Calculated properties

TiMoRh3Co3 (P4mm), V_Mo[0] defect, 32-atom cell by PBEsol => mean outward shift of the defect site's first shell of neighbours -0.038 Å, largest shift of a host atom 0.057 Å
CaMg14Mn (Amm2), V_Mg[0] defect (site 6 of 7), 32-atom cell by PBEsol => mean outward shift of the defect site's first shell of neighbours -0.026 Å, largest shift of a host atom 0.313 Å
La2Y3LuO9 (Cm), V_Y[0] defect (site 2 of 3), 30-atom cell by PBE => mean outward shift of the defect site's first shell of neighbours 0.266 Å, largest shift of a host atom 0.557 Å
CdZn11 (Pmm2), V_Zn[0] defect (site 4 of 7), 24-atom cell by PBE => mean outward shift of the defect site's first shell of neighbours -0.051 Å, largest shift of a host atom 0.106 Å